DFT results

compound; case; theory; remark; result
amorphous SiO2 surface bearing 4.1 OH groups per nm²; "reaction O-H* + MoCl5 → O-MoCl4* + HCl at a full inhibitor layer of trimethoxy(propyl)silane (bound by Si(nPr)(OMe)3 + H* → SiC5H13O2* + CH4O; 2.8 per nm²), 1.45 nm² cell, gas at 10 Pa"; transition-state theory on rev-vdW-DF2//r²SCAN+rVV10; "not checked against measurements; a higher saddle may lie on the way; one patch of a glass that a learned potential made; the slab has a lower form; with estimated vibrations"; "log10 of the net rate per site in s⁻¹, ignoring competing reactions (250 °C) -26.8; log10 of the net rate per site in s⁻¹, ignoring competing reactions (400 °C) -20.9; log10 of the net rate per site in s⁻¹, ignoring competing reactions (550 °C) -17.2"
the Σ59 (553)[1-10] symmetric tilt grain boundary in CsCl-type NiAl; -; RPBE; not checked against measurements; grain boundary energy 0.906 J/m²
bare Ir(111); "C atom (in C3H9Si; bonded to 3 H and Si; one of 3 alike) of reacted SiMe3Cl (split into C3H9Si (on Ir) and Cl (on Ir)), coverage 0.98 per nm²"; RPBE ΔSCF on r²SCAN+rVV10 geometries; "not checked against measurements; other products may be lower"; core-level C 1s binding-energy shift (relative to C bonded to 3 H and Si in gaseous SiMe3Cl, after adding the adsorbate-free surface's work function) -1.79 eV
the gas-phase reaction Al(C2H5)2(dmap) → Al(C2H5)2 + dmap; dmap: 1-dimethylamino-2-propoxide; ωB97M(2)//PBE0-D3(BJ); not checked against measurements; reaction enthalpy at 298 K 584.4 kJ/mol